Crystal & Space group & System & Method & Remark & Result \\
\hline
gas-phase DI channel e⁻ + SiF2BrI → 2e⁻ + SiF2I⁺ + Br & - & - & B2GP-PLYP-D3(BJ)//ωB97X-D3(BJ) & not checked against measurements & minimum energy thermochemically required for the reaction at 0 K 12.04 eV \\
diffusion of the Si vacancy along the coincidence interface of tetragonal MoSi2(110) with Ta-terminated WC-type TaN(0001) & - & surface cell ratio 4:9, misorientation 0.1°, ε1 = 2.8% and ε2 = 2.5% in TaN & PBEsol & the same calculation in r2SCAN missed its lab check; an idealized interface & energy of the defect at the boundary minus that of the same defect in bulk MoSi2 -1.80 eV \\
Si-N bond scission by aqueous H3PO4 in Si(NH2)F2-NH2 (a model cluster for Si3N4) & - & associative pathway, 3 additional explicit waters, etchant concentration 1 mol/L & r2SCAN-D4/SMD//B3LYP-D4 & this method missed its lab check; in ωB97M-V/SMD it lies below a neighboring minimum, so is no barrier from that side & Gibbs free energy of the second transition state (H transfer) relative to the separated reactants at 25 °C 10.1 kJ mol⁻¹; Gibbs free energy of the fifth transition state (2 H transfers) relative to the separated reactants at 25 °C -94.0 kJ mol⁻¹ \\
gas-phase EI fragmentation pathway YCl3(PH3) + e⁻ → YCl2(PH3) + Cl⁺ + 2e⁻ & - & - & CCSD(T)//ωB97X-D3(BJ) & not checked against measurements & minimum energy thermochemically required for the reaction at 0 K 18.74 eV \\
c-elemental silicon & - & complex formed by substitutional arsenic and interstitial nitrogen, charge +1, spin 1/2, about C1 symmetry, nucleus: N with 3 Si at 1.74 to 1.79 Å, part of the defect, 1.74 Å from the atom with the most spin & r2SCAN on HSE06 geometries & this charge is never the stable one; in a test radical the isotropic part was over 25% off the all-electron value & ¹⁴N Fermi contact hyperfine constant 9.64 MHz; ¹⁴N dipolar HFCC A_dip (A∥ = A_iso + 2A_dip) 1.00 MHz \\
decomposition of adsorbed SiBrCl2 to adsorbed SiCl2 and adsorbed Br on the silicon-terminated (10-11) face of hexagonal MoSi2 & - & - & r2SCAN+rVV10//rev-vdW-DF2 & the same calculation in rev-vdW-DF2 missed its lab check; the surface itself rearranges & intrinsic activation energy of the surface step, from the adsorbed reactant 0.06 eV \\
indium zinc oxide (amorphous, 1 In per 1 Zn) & - & O atom (neighbours Zn at 1.98 Å (which has 4 O), In at 2.10 Å (6 O), In at 2.13 Å (6 O), In at 2.51 Å (6 O); H at 2.16 Å; 2.16 Å from the defect) at interstitial H (charge 0; as H on metal; nearest metals Zn at 1.7 Å, In at 2.2 Å, Zn at 2.3 Å, In at 2.6 Å and Zn at 2.9 Å) & HSE06 on r2SCAN geometries & a learned potential made the glass; the structure isn't a minimum in HSE06; this form is never the stable one in HSE06 & s-projected atomic spin population (PAW sphere) 0.004 electrons; atomic p spin population (PAW sphere) 0.130 electrons \\
tetragonal (P42/nmc) phase of ZrO2 doped with Ga on 12.5% of cation sites, with 3.12% of the O sites vacant for charge compensation & - & fully relaxed Zr28Ga4O62 supercell, one special quasi-random structure & r2SCAN+rVV10 & not checked against measurements; the tetragonal cell is distorted, and is tetragonal only on average & pseudocubic lattice parameter, shortest axis 5.061 Å; middle pseudocubic lattice parameter 5.105 Å; longest pseudocubic lattice parameter 5.149 Å \\
AuAl2 (gold dialuminide) & Fm-3m & carbon incorporated on the aluminum sublattice & RPBE + defect scattering theory & not checked against measurements; spin-orbit coupling would change it & residual resistivity per atomic percent in the dilute limit 5.58 μΩ cm per at.% \\
gaseous Si(CH2Ph)Cl3 & - & - & PBE0-D3(BJ) & - & d(Si-C), centre to ligand 1.859 Å; d(Si-Cl), centre to ligand 2.041 Å; intrinsic atomic orbital charge on the central Si 1.15 e; Q_Bader of the central Si 2.90 e \\
AlBr2Cl adsorbed at the Al-terminated γ-TiAl(110) surface & - & - & detailed balance with unit sticking on rev-vdW-DF2 & this method missed its lab check on binding energies & log10 of the thermal desorption rate constant k_des in s⁻¹ at 200 °C -4.4; log10 of the thermal desorption rate constant k_des in s⁻¹ at 300 °C -0.7; log10 of the thermal desorption rate constant k_des in s⁻¹ at 400 °C 1.9 \\
vacancy-compensated Sr-doped Pca2₁ ZrO2, Sr on 3.12% of cation sites and vacancies on 1.56% of O sites & - & ε_biax = +3%, (111) film, one Zr31SrO63 SQS, monodomain, axes: 1 long, 3 along P (P = 0 in fluorite) & r2SCAN+rVV10 & not checked against measurements & d33,f along the film normal 10.04 pm/V \\